DFT results

Task: estimate the PET-OMAD-S (machine-learned potential) result for Mg1 Pd4 Sn2 Y1 (R-3m).
Answer: formation enthalpy -0.79 eV/atom

Q: What does SevenNet-l3i5 (machine-learned potential) give for Co2 La1 Zn5 (Immm)?
A: The formation enthalpy is -0.22 eV/atom.

Task: estimate the MACE-MPA-0 (machine-learned potential) result for Al1 V5 (Cmmm).
Answer: formation enthalpy -0.09 eV/atom

Task: estimate the BLYP result for SrRhCoSi2 (I-4m2) (remark: doubtful: it includes the strain energy of another functional's geometry).
Answer: formation enthalpy -0.63 eV/atom

Q: What does SevenNet-l3i5 (machine-learned potential) give for Cd1 Pb2 S5 Sn2 (R-3m)?
A: The formation enthalpy is -0.47 eV/atom.

Task: estimate the WC result for ordered CdS<sub>0.75</sub>Se<sub>0.25</sub> (Cm) (remark: doubtful: it includes the strain energy of another functional's geometry).
Answer: formation enthalpy -0.61 eV/atom

Task: estimate the PET-OMAD-S (machine-learned potential) result for Pt1 Ru3 Zn1 (C2/c).
Answer: formation enthalpy 0.04 eV/atom

Q: What does HSE06 give for Ag1 Pd1 Zr4 (P4/mmm) (remark: doubtful: it includes the strain energy of another functional's geometry)?
A: The formation enthalpy is -0.34 eV/atom.

Task: estimate the r2SCAN+rVV10 result for N1 V2 Zn1 (P6<sub>3</sub>/mmc).
Answer: formation enthalpy -0.78 eV/atom

Task: estimate the HSE06 result for Al1 Ca2 Sr1 (P4mm) (remark: doubtful: it includes the strain energy of another functional's geometry).
Answer: formation enthalpy -0.07 eV/atom

Task: estimate the r²SCAN result for Ga1 Mn1 Zn11 (Cm).
Answer: formation enthalpy 0.04 eV/atom

Task: estimate the r²SCAN result for As2 Bi1 P3 Y6 (C2).
Answer: formation enthalpy -1.70 eV/atom